Ta2YLaO8 (space group P2), -2.4% isotropic strain within the (001) plane | hybrid DFT (HSE06) | calculated band gap Eg 5.6 eV
Al3Nb (space group R-3m) | DFT (r2SCAN) | calculated band gap Eg 0.0 eV; vs measured: Al3Nb (phase not stated): band gap = 0 eV (metallic, no gap)